TaCoAu2 (P4mm)
functional: r2SCAN
magnitude of ms(Co) with SOC: 1.79 μ_B

RaCrN2 (Cmce)
functional: r2SCAN
cell volume per atom: 17.2 Å3/atom

GdZnSbO (P4/nmm)
functional: r2SCAN
electron mass m* in the basal (ab) plane: 0.28 m_0
c-axis electron effective mass: 2.3 m_0

Ca3AuO (Pm-3m)
functional: r2SCAN
incompressibility: 62 GPa

CuTcO4 (Cmcm)
functional: r2SCAN
incompressibility: 43 GPa

K2NiNp3O12 (P-1)
functional: r2SCAN+U
Vzz(K): -0.69 ×10²¹ V/m²
EFG asymmetry parameter η at the K site: 0.44
magnitude of CQ(K): 1.01 MHz
position of the highest-frequency peak in the potassium NQR spectrum: 0.521 MHz
Vzz(Ni): -2.96 ×10²¹ V/m²
EFG asymmetry parameter η at the Ni site: 0.42

Zr4Al11Ge (Pmmm)
functional: r2SCAN
Vzz(Ge): 9.48 ×10²¹ V/m²
EFG asymmetry parameter η at the Ge site: 0.02
magnitude of CQ(Ge): 44.9 MHz
position of the highest-frequency peak in the germanium NQR spectrum: 7.49 MHz

Ho3Cu4Ge4 (Immm)
functional: r2SCAN
L* value: 73
a* coordinate in CIELAB color space: 4
colour coordinate b*: -2
chroma (C*ab): 4